{"compound": "L11 PtCu", "space_group": "R-3m", "method": "DFT (r2SCAN)", "shear modulus [GPa]": 82, "Young's modulus [GPa]": 219}
{"compound": "K3TiS3", "space_group": "Cmce", "method": "DFT (r2SCAN)", "shear modulus [GPa]": 9, "Young's modulus [GPa]": 25}
{"compound": "Pt8Pb", "space_group": "P-31m", "method": "DFT (r2SCAN)", "shear modulus [GPa]": 37, "Young's modulus [GPa]": 106}
{"compound": "gamma-dicobalt silicate", "method": "r2SCAN+U", "shear modulus [GPa]": 90, "Young's modulus [GPa]": 236, "lab value": "Co2SiO4 (phase not stated): shear modulus 62 GPa (300 K, isotropic average)"}
{"compound": "Na2CuAl4Si2", "space_group": "I4/mmm", "method": "DFT (r2SCAN)", "shear modulus [GPa]": 35, "Young's modulus [GPa]": 86}
{"compound": "Co2Pt2N", "space_group": "I4/mmm", "method": "DFT (r2SCAN)", "shear modulus [GPa]": 85, "Young's modulus [GPa]": 228}
{"compound": "ZrSiAs", "space_group": "P4/nmm", "method": "DFT (r2SCAN)", "shear modulus [GPa]": 80, "Young's modulus [GPa]": 199}
{"compound": "lithium metaantimonate", "space_group": "Pnna", "method": "DFT (r2SCAN)", "shear modulus [GPa]": 71, "Young's modulus [GPa]": 176}
{"compound": "CeTh7O16", "space_group": "R-3m", "method": "DFT (r2SCAN)", "shear modulus [GPa]": 92, "Young's modulus [GPa]": 238}
{"compound": "RbKNaBiTe3", "space_group": "P213", "method": "r2SCAN+rVV10", "shear modulus [GPa]": 7, "Young's modulus [GPa]": 19}
{"compound": "cupric selenate", "space_group": "P-1", "method": "r2SCAN+U+rVV10", "shear modulus [GPa]": 34, "Young's modulus [GPa]": 85}
{"compound": "La8CuTe7", "space_group": "Fm-3m", "method": "r2SCAN+rVV10", "shear modulus [GPa]": 26, "Young's modulus [GPa]": 68}
{"compound": "manganese aluminum", "space_group": "P-1", "method": "DFT (r2SCAN)", "shear modulus [GPa]": 77, "Young's modulus [GPa]": 182}
{"compound": "CaAl2O4", "space_group": "P63", "method": "DFT (r2SCAN)", "shear modulus [GPa]": 46, "Young's modulus [GPa]": 117}
{"compound": "Rb3MgRh3Sn3O14", "space_group": "P1", "method": "DFT (r2SCAN)", "shear modulus [GPa]": 29, "Young's modulus [GPa]": 75}
{"compound": "SrPd", "space_group": "Fm-3m", "method": "r2SCAN+rVV10", "shear modulus [GPa]": 15, "Young's modulus [GPa]": 40}
{"compound": "Ti3Al7", "space_group": "C2/m", "method": "DFT (r2SCAN)", "shear modulus [GPa]": 87, "Young's modulus [GPa]": 209}
{"compound": "Al8NbMo3N16H8", "space_group": "P63/mmc", "method": "DFT (r2SCAN)", "shear modulus [GPa]": 55, "Young's modulus [GPa]": 135}
{"compound": "LiBiO2(OH)2", "space_group": "C2/m", "method": "r2SCAN+D4", "shear modulus [GPa]": 26, "Young's modulus [GPa]": 67}
{"compound": "La2NiHfO6", "space_group": "P21/c", "method": "DFT (r2SCAN)", "shear modulus [GPa]": 72, "Young's modulus [GPa]": 187}
{"compound": "MnFeRh2", "space_group": "Fm-3m", "method": "DFT (r2SCAN)", "shear modulus [GPa]": 102, "Young's modulus [GPa]": 261}
{"compound": "Na4HgTe2", "space_group": "P4/mmm", "method": "DFT (r2SCAN)", "shear modulus [GPa]": 14, "Young's modulus [GPa]": 35}
{"compound": "CuCd2AlTe4", "space_group": "I-42m", "method": "DFT (r2SCAN)", "shear modulus [GPa]": 19, "Young's modulus [GPa]": 50}
{"compound": "BaTa6Re4As4", "space_group": "P4/mmm", "method": "r2SCAN+rVV10", "shear modulus [GPa]": 69, "Young's modulus [GPa]": 175}